Computed values

## Y-Ir-Ag compound Y4IrAg3 [R-3m, No. 166]
r2SCAN meta-GGA results
density of states at the Fermi level: 0.69 per eV per atom

## Eu2MgIrO6 (europium magnesium iridium oxide) [P21/c, No. 14]
r2SCAN meta-GGA results
Drude plasma frequency: 0.79 eV
RMS Fermi velocity: 0.57 ×10⁵ m/s
λ × ρ_0: 51.2 ×10⁻¹⁶ Ω m²
smallest intraband plasma frequency: 0.72 eV
maximum Drude plasma frequency: 0.88 eV
product of bulk resistivity and mean free path (ρ_0λ) along the optimal axis: 40.0 ×10⁻¹⁶ Ω m²

## Fr2RbNiF6 [I4/mmm]
r2SCAN+U results
electron eff. mass (ab plane): 3.3 m0

## heideite (FeTi2S4)
r2SCAN meta-GGA results
average partial charge on iron by Bader partitioning: 1.02 e
average partial charge on titanium by Bader partitioning: 1.72 e
average partial charge on sulfur by Bader partitioning: -1.11 e

## SrBiO2I [Cmcm, No. 63]
r2SCAN + spin-orbit coupling results
valence-band spin splitting: 0.00 meV
linear spin-splitting coefficient for holes: 0.00 eV Å
spin-orbit-induced spin splitting in the conduction band: 0.00 meV
conduction band spin splitting parameter α_c: 0.00 eV Å

## Ti2Ni2Ir2GaAl [P-4m2, No. 115]
r2SCAN meta-GGA results
CIELAB lightness: 79
redness (a*): -3
color parameter b*: 2
CIELAB chroma C*: 4

## La3Ir4Ge4 (lanthanum iridium germanide) [Immm, No. 71]
r2SCAN meta-GGA results
lanthanum 5d occupation number per atom: 2.0
occupied La 5d band centre relative to E_F: -2.81 eV
lanthanum 4f occupation number per atom: 0.2
occupied La 4f band centre relative to E_F: -1.88 eV
iridium 5d occupation number per atom: 8.1
occupied Ir 5d band centre relative to E_F: -2.81 eV

## Sc-Zr-Pd compound Sc3ZrPd4 [R-3m, No. 166]
r2SCAN meta-GGA results
Zr–Pd nearest-neighbor distance: 2.82 Å
Sc–Pd nearest-neighbor distance: 2.83 Å

## C14H11Cl2NO [Cc, No. 9]
r2SCAN+rVV10 results
hull distance: 236 meV per atom
cohesive energy: 5.08 eV/atom
mass per unit volume: 1.54 g/cm3

## Ba5Si3F [I4/mcm, No. 140]
r2SCAN meta-GGA results
absorption cross section per unit volume of a small sphere in water from 400 to 700 nm: 21 μm²/μm³
absorption cross section per unit volume of a small sphere in water from 700 to 1350 nm: 3.2 μm²/μm³

## Rh-Ti-Ga compound Rh2TiGa [Fm-3m, No. 225]
r2SCAN meta-GGA results
V/N: 14.1 Å^3/atom

## Ti2MoPt [Fm-3m]
r2SCAN meta-GGA results
remark: metallic, and in good metals electrons carry most of the heat
bulk-to-shear modulus ratio: 2.16
longitudinal sound velocity v_L: 5.66 km/s
shear wave velocity: 3.03 km/s
Debye velocity: 3.38 km/s
Debye temp.: 405 K
κ_ph,min: 1.1 W/m-K

## La-Y-Al compound LaYAl2 [Fm-3m, No. 225]
r2SCAN meta-GGA results
partial DOS of La 5d states at E_F per eV and La atom: 0.35
partial DOS of La 4f states at E_F per eV and La atom: 0.080
partial DOS of Y 4d states at E_F per eV and Y atom: 0.42
partial DOS of Al 3p states at E_F per eV and Al atom: 0.16

## Ta6SnSb [Pm-3]
r2SCAN meta-GGA results
unscreened Drude plasma energy: 3.33 eV
fraction of incident sunlight absorbed by an opaque specimen: 44 %
daylight transmission at 10 nm thickness: 19 %
⟨ε_2^inter⟩ (800–2500 nm): 35

## Tl-2212 (Tl2Ba2CaCu2O8)
r2SCAN+U results
EFG tensor eigenvalue V_zz for Tl: -73.5 ×10²¹ V/m²
asymmetry parameter of the electric field gradient at Tl: 0.00
EFG tensor eigenvalue V_zz for Ba: -0.94 ×10²¹ V/m²
asymmetry parameter of the electric field gradient at Ba: 0.00
Ba NQCC (absolute value): 5.36 MHz
highest-frequency Ba NQR line: 2.68 MHz

## Sr-Ca-Rh compound SrCa8Rh2 [C2/m, No. 12]
r2SCAN meta-GGA results
Drude plasma frequency: 2.62 eV
RMS Fermi velocity: 3.63 ×10⁵ m/s
λ × ρ_0: 28.2 ×10⁻¹⁶ Ω m²
smallest intraband plasma frequency: 2.26 eV
maximum Drude plasma frequency: 2.84 eV
product of bulk resistivity and mean free path (ρ_0λ) along the optimal axis: 24.9 ×10⁻¹⁶ Ω m²